Calculated properties

Calculations on a neutral hafnium vacancy (VHf) in HfTiCu2Ge4 (P4mm) (32-atom simulation cell, with respect to the elemental phases) with r2SCAN meta-GGA yield a defect formation enthalpy ΔH_f of 3.57 eV. Calculations on a neutral phosphorus vacancy (VP) (site 2 of 4) in ordered AlP0.75As0.25 (Amm2) (cell size N_atoms = 32) with r2SCAN meta-GGA yield a mean radial shift ⟨Δr⟩ of the defect's first neighbours (negative if inward) of -0.142 Å and a largest host-atom relaxation distance of 0.562 Å. With HSE06 hybrid DFT, we obtain for a neutral yttrium vacancy (VY) in KYRuH6 (F-43m) (72-atom simulation cell, with respect to the elemental phases) a defect formation enthalpy ΔH_f of 6.87 eV. Calculations on CaLa2Ni2(100) (Cmmm) (t_film = 6.2 Å) with N12 yield a WF of 2.58 eV. With r2SCAN+SOC, we obtain for YScInAl (F-43m) (remark: doubtful) an average band velocity magnitude at E_F of 3.346 10⁵ m/s. With DFT-LDA, we obtain for wolframite indium tantalate (remark: doubtful: it includes the strain energy of another functional's geometry) an enthalpy of formation of -2.70 eV/atom. Calculations on the (110) surface of HfTiMnRh (P4mm) (10.9 Å film) with r2SCAN meta-GGA (remark: doubtful) yield a magnetic moment of 0.26 μB per atom. With HSE06 hybrid DFT, we obtain for the (100) surface of Ga2Al3As3Sb2 (Imm2) (4.1 Å film) an ionization potential of 5.33 eV. With HSE06 hybrid DFT, we obtain for Ti3MoRh2 (P-3m1) (remark: doubtful: it includes the strain energy of another functional's geometry) an enthalpy of formation of -0.80 eV/atom. Calculations on BSiGeAs (P-4) with r2SCAN meta-GGA yield a calculated bandgap energy of 0.21 eV. Calculations on a neutral Mn vacancy in NaMnO4 (P21/c) (24-atom cell) with r2SCAN meta-GGA (remark: doubtful: the result may have an error that comes from the set-up or the analysis) yield a mean radial shift ⟨Δr⟩ of the defect's first neighbours (negative if inward) of -1.347 Å. Calculations on an ultrathin sheet of Cu2CrS4 (I-42m) (1-layer slab) with r2SCAN+rVV10 yield a calculated min. direct gap of 0.862 eV. Calculations on a neutral nitrogen vacancy (VN) in RbC2N2I3 (Pmmn) (32-atom simulation cell, with respect to the elemental phases) with DFT-LDA (remark: doubtful: it includes the strain energy of another functional's geometry) yield a defect formation enthalpy ΔH_f of 4.54 eV. Calculations on an ultrathin sheet of ordered WS1.5Se0.5 (Pc) (thickness of 2 layers) with HSE06+D3 yield an average nearest-neighbor distance of 2.410 Å, a vertical distance between the top and bottom atoms of 9.700 Å and an average spacing between neighboring layers of 6.428 Å. Calculations on calcium orthostannate(100) (Pbam) (t_film = 11.5 Å) with HSE06 hybrid DFT yield an electron affinity of 3.48 eV. With HSE06 hybrid DFT, we obtain for tellurium replacing iodine (TeI) (3-fold site) in ordered Cs0.4Li0.6I (C2/m) (10% Te-doped) a calculated max. energy gap near E_F of 2.752 eV, a calculated occupied-unoccupied gap of 1.591 eV, a net spin magnetic moment per cell of 1 Bohr magnetons and a maximum atom-resolved spin moment of 0.528 Bohr magnetons. Calculations on a neutral tantalum vacancy (VTa) (site 2 of 3) in Ta3Mo3C4 (P4mm) (cell size N_atoms = 40) with r2SCAN+SOC yield an electronic DOS in a window of about ±0.4 eV centered on the Fermi energy of 0.453 states/eV per atom. Calculations on a (010) slab of strontium tungstate (~12 Å thick, indexed on the ordered crystal's axes) with DFT (PBEsol) yield a unit-cell parameter a of 5.333 Å, a b-axis lattice constant of 5.369 Å, an average nearest-neighbor distance of 1.897 Å and a vertical distance between the top and bottom atoms of 10.58 Å. With r2SCAN meta-GGA, we obtain for YCuZn (P-62m) an electronic DOS in a window of about ±0.2 eV centered on the Fermi energy of 0.648 states/eV per atom. With DD-r2SCANH, we obtain for carbon replacing sulfur (CS) (site 3 of 3) in hexagonal gallium(III) sulfide (P6_1) (1 of 18 replaced) a calculated max. energy gap near E_F of 3.266 eV, a calculated occupied-unoccupied gap of 3.266 eV, a net spin magnetic moment per cell of 2 Bohr magnetons and a maximum atom-resolved spin moment of 1.139 Bohr magnetons. Experiment gives undoped Ga2S3 (Cc) a band gap of 3.2 eV. With HSE06 hybrid DFT, we obtain for the (100) surface of MgPb4S4Se (C2/m) (11.8 Å film) a specific surface energy of 0.29 J/m2. Calculations on the (110) surface of TaPtCuZn (F-43m) (8.7 Å film) with AM05 yield an electronic DOS in a window of about ±0.2 eV centered on the Fermi energy of 0.630 states/eV per atom. With MS0, we obtain for ordered ScTe0.5Se0.5 (P-6m2) an electronic DOS in a window of about ±0.4 eV centered on the Fermi energy of 0.649 states/eV per atom. Calculations on Ni3Au2CuSn6(10-10) (P-3m1) (t_film = 10.6 Å) with r2SCAN meta-GGA yield an average nearest-neighbor distance of 2.575 Å, a vertical distance between the film's topmost and bottommost nuclei of 9.361 Å and a minimum atomic pair distance r_min of 2.508 Å.